DFT results

SevenNet-0 (machine-learned potential) run on (10-11)-oriented U2PN2 surface [P-3m1, #164], film thickness 11.6 Å finished: surface energy = 1.64 J/m2
DFT-PBEsol run on FrRb2Br3 [P-3m1], (10-10) surface, 4.3 Å film finished: surface energy = 0.21 J/m2
PET-OMat-S (machine-learned potential) run on (10-10)-oriented ZrRuAl surface [P-62m, #189], film thickness 14.7 Å finished: surface energy = 1.65 J/m2
SevenNet-l3i5 (machine-learned potential) run on (110)-oriented Sc3Pd2Cu surface [P4/mmm, #123], film thickness 6.9 Å finished: surface energy = 0.88 J/m2
DFT-PBEsol run on (001)-oriented cotunnite-type manganese(II) fluoride surface [Pnma, #62], film thickness 13.7 Å (remark: not the ground state; doubtful: the cells may differ in a second way, such as a distortion that only some of them made, so their differences needn't come from the stated change) finished: surface energy = 0.25 J/m2
DFT-PBEsol run on MgCd4SeTe4 [Cm], (010) surface, 4.5 Å film finished: surface energy = 0.25 J/m2
DFT-PBEsol run on WIrO4 [Cmmm], (010) surface, 6.7 Å film finished: surface energy = 1.21 J/m2
r2SCAN+SOC run on Pd4As [P-421c], (001) surface, 8.5 Å film (remark: doubtful: it includes the strain energy of another functional's geometry) finished: surface energy = 1.55 J/m2
DFT-PBEsol run on TaMo10 [C2/m], (100) surface, 16.8 Å film finished: surface energy = 3.60 J/m2
HSEsol run on (010)-oriented MgCdHgTe3 surface [Cm, #8], film thickness 9.2 Å (remark: doubtful: it includes the strain energy of another functional's geometry) finished: surface energy = 0.28 J/m2
DFT (LDA) run on (11-20)-oriented CoCu5Sn6 surface [R-3, #148], film thickness 3.5 Å (remark: doubtful: it includes the strain energy of another functional's geometry) finished: surface energy = 0.95 J/m2
MS-B86bl run on (101)-oriented Ru4AuAl5 surface [P4/mmm, #123], film thickness 8.9 Å (remark: doubtful: it includes the strain energy of another functional's geometry) finished: surface energy = 2.55 J/m2
DFT (LDA) run on CaZnSi [P63/mmc], (11-20) surface, 10.4 Å film finished: surface energy = 1.54 J/m2
DFT (r2SCAN) run on (100)-oriented UAsS surface [P4/nmm, #129], film thickness 3.8 Å (remark: doubtful: it includes the strain energy of another functional's geometry) finished: surface energy = 0.86 J/m2
MACE-MPA-0 (machine-learned potential) run on (100)-oriented Mg4PdAl surface [I422, #97], film thickness 6.7 Å finished: surface energy = 0.87 J/m2
DFT-PBEsol run on (101)-oriented Zr4CoPt surface [P4/mcc, #124], film thickness 4.1 Å finished: surface energy = 1.90 J/m2
hybrid DFT (HSE06) run on InAlAsSb [P3m1], (11-20) surface, 4.3 Å film finished: surface energy = 0.39 J/m2
DFT-PBEsol run on (010)-oriented MgLa2Pt2Al3 surface [Cm, #8], film thickness 8.7 Å finished: surface energy = 1.31 J/m2
hybrid DFT (HSE06) run on (110)-oriented BaPdS2 surface [Cmcm, #63], film thickness 5.7 Å finished: surface energy = 0.35 J/m2
BEEF-vdW run on (110)-oriented ordered PbSe0.8Te0.2 surface [I4/mmm, #139], film thickness 12.4 Å (remark: doubtful: it includes the strain energy of another functional's geometry) finished: surface energy = 0.18 J/m2
r2SCAN+rVV10 run on PdAuIn2 [Fm-3m], (110) surface, 4.7 Å film finished: surface energy = 0.84 J/m2
hybrid DFT (HSE06) run on (11-20)-oriented HfCuZn surface [P-6m2, #187], film thickness 12.8 Å (remark: doubtful: it includes the strain energy of another functional's geometry) finished: surface energy = 1.78 J/m2
PET-MAD-S 1.6 (machine-learned potential) run on (010)-oriented silver aluminium sulfide surface [Pna21, #33], film thickness 7.9 Å finished: surface energy = 0.52 J/m2
hybrid DFT (HSE06) run on (100)-oriented ordered ZnSe0.2Te0.8 surface [I-4m2, #119], film thickness 4.2 Å finished: surface energy = 0.22 J/m2
DFT-PBEsol run on (11-20)-oriented Na4HgP2 surface [R-3m, #166], film thickness 12.4 Å finished: surface energy = 0.41 J/m2
SevenNet-0 (machine-learned potential) run on (100)-oriented InAl2NP2 surface [Imm2, #44], film thickness 5.6 Å finished: surface energy = 0.71 J/m2
DFT (r2SCAN) run on (100)-oriented YPtAu2 surface [I4/mmm, #139], film thickness 8.1 Å finished: surface energy = 1.42 J/m2
DFT (LDA) run on (0001)-oriented bismuth(III) sulfide surface [R-3c, #167], film thickness 6.2 Å finished: surface energy = 0.46 J/m2
DFT (r2SCAN) run on (110)-oriented MnFe2Ga surface [Fm-3m, #225], film thickness 7.9 Å (remark: not the ground state; doubtful: it includes the strain energy of another functional's geometry) finished: surface energy = 1.71 J/m2
DFT-PBEsol run on (100)-oriented ScHfSn surface [P4/nmm, #129], film thickness 6.3 Å finished: surface energy = 1.72 J/m2
DFT (r2SCAN) run on Ca2MgNi2 [Immm], (100) surface, 6.2 Å film finished: surface energy = 1.01 J/m2
DFT-PBEsol run on (010)-oriented monoclinic double perovskite Sr2ScNbO6 surface, film thickness 11.4 Å finished: surface energy = 1.23 J/m2